DFT results

With r2SCAN-D4//ωB97X-D3(BJ), we obtain for the gas-phase dissociation InCl(OtBu) → InCl + OtBu (remark: not checked against measurements) a bond cleavage energy at 0 K of 1.24 eV. Calculations on the gas-phase dissociation NbF → Nb + F with ωB97M-V//ωB97X-D3(BJ) (remark: not checked against measurements) yield a bond cleavage energy at 0 K of 5.88 eV. Calculations on the gas-phase dissociation MeSH → CH3 + SH (parent molecule: methanethiol) with B2GP-PLYP-D3(BJ)//ωB97X-D3(BJ) (remark: not checked against measurements) yield a bond cleavage energy at 0 K of 3.02 eV. With CCSD(T)//ωB97X-D3(BJ), we obtain for MoF2(NH2) → MoF(NH2) + F (gas phase) (remark: not checked against measurements) a bond cleavage energy at 0 K of 5.47 eV.